r2SCAN predicts that OSeSr2 in P4/nmm, no. 129 has a cell volume per atom of 24.9 Å3/atom.